First-principles data

Formula, System, Method, Remark, ΔE relative to wurtzite [meV per formula unit]
Al0.75Sc0.25N in the sodium chloride structure with Zn occupying 6.25% of the cation positions and 2.08% of the N positions left vacant to balance the charge, "fully relaxed, single Al33Sc12Zn3N47 SQS", r²SCAN+rVV10, this method missed its lab check, 148.6
"cubic rocksalt (B1) AlN with zinc and zirconium substituting 25% and 25% of the cations, respectively", "fully relaxed, single Al24Zn12Zr12N48 SQS", HSE06 on r²SCAN+rVV10 geometries, the same calculation in r2SCAN+rVV10 missed its lab check, 219.7
zinc-blende GaN doped with 6.25% Ca on the cation sublattice and compensated by 2.08% vacancies on the N sublattice, "fully relaxed, single Ga45Ca3N47 SQS", DFT-PBEsol, not checked against measurements, 19.9
GaN in the sodium chloride structure with Zn occupying 6.25% of the cation positions and 2.08% of the N positions left vacant to balance the charge, "fully relaxed, single Ga45Zn3N47 SQS", DFT-PBEsol, the same calculation in r2SCAN+rVV10 missed its lab check, 773.7